Computed values

| crystal | symmetry | system | theory | remark | substitution energy [eV] |
|---|---|---|---|---|---|
| Ti2CoCu | Fm-3m | Cd substituting for Cu, 1 in 8 | DFT-r2SCAN | - | 1.15 |
| HgPb3Se6Sn2 | P-1 | Sb on the Pb site (site 2 of 2), 1 out of 9 | PET-OMAD-S (machine-learned potential) | - | 0.67 |
| O6Pb2TiZr | Cm | H on the O site (next to 2 Zr), 1 out of 18 | DFT-PBEsol | - | 4.58 |
| Ir4Mg3Nb | P4/mmm | Sn on the Mg site (site 3 of 3), 1 out of 12 | r2SCAN+SOC | doubtful: it includes the strain energy of another functional's geometry | 0.16 |
| chalcopyrite AgAlSe2 | - | Sb on the Se site, 1 out of 16 | r2SCAN+D4 | - | 2.34 |
| PbSnS2 | R-3m | In substituting for Sn, 1 in 7 | MS-PBEl | doubtful: it includes the strain energy of another functional's geometry | 0.30 |
| thortveitite-type O7Si2Y2 | - | Na on the Y site, 1 out of 6 | MACE-MPA-0 (machine-learned potential) | - | 8.11 |
| Ga4NP3 | R3m | Si on the P site (site 2 of 3), 1 out of 12 | DFT (LDA) | doubtful: it includes the strain energy of another functional's geometry | 1.69 |
| LiO6Pb2Ru | P2_1/c | Cl on the O site (site 3 of 3), 1 out of 24 | DFT-HSE06 | doubtful: it includes the strain energy of another functional's geometry | 0.95 |
| AgCNO | P2_1/m | Re on the Ag site, 1 out of 8 | rVV10 | - | 3.63 |
| MgZn2-type Os2Yb | - | Y on the Yb site, 1 out of 12 | rMS-RPBEl | doubtful: it includes the strain energy of another functional's geometry | -0.86 |
| GeSc2Se4 | I4_1/amd | Pb on the Ge site, 1 out of 4 | DFT (LDA) | doubtful: it includes the strain energy of another functional's geometry | -0.31 |